DFT results

With DFT-LDA, we obtain for the (11-20) La₃Bi₂S surface (space group P-3m1, No. 164) (thickness t = 8.9 Å) a work function φ of 3.5 eV.